First-principles data

Compound  Space group  Functional  Remark  DOS near E_F (about ±0.4 eV) [states/eV per atom]
Nb3Co3Ge2Si  #189  DFT-PBEsol  doubtful: the average over energy may be far from the value at the Fermi level itself, and can even change the other way  0.842